Simulation summary

Calculations on LiBaMgGaSiN4 in I-4 with DFT (r2SCAN) yield a bulk modulus K of 116 GPa. With DFT (r2SCAN), we obtain for NiGaSi in F-43m, no. 216 a bulk modulus K of 150 GPa. With r²SCAN+rVV10, we obtain for ordered Ba0.5Ca0.5SiN2 in P21/c, no. 14 a bulk modulus K of 115 GPa. With r²SCAN+rVV10, we obtain for MgCd7Te8 in F-43m a bulk modulus K of 42 GPa.